DFT results

crystal	case	method	remark	d_min(Hf–O) [Å]	max. Hf-O bond distance [Å]	d_min(Hf–F) [Å]	max. Hf-F bond distance [Å]	surface–adsorbate Hf–F bond length [Å]
fluorinated monoclinic HfO2(-111) surface (18.3 F/nm²)	surface Hf atom (bonded to 3 O and 4 F, and to F of the adsorbate; 2.1 Å below the adsorbate-free surface's top heavy atom) beside intact adsorbed BF3, adsorbed at an areal density of 0.76/nm²	r2SCAN+rVV10	the surface is metastable, as it has a lower form; a bond of the surface opens	1.97	2.28	2.03	2.39	2.20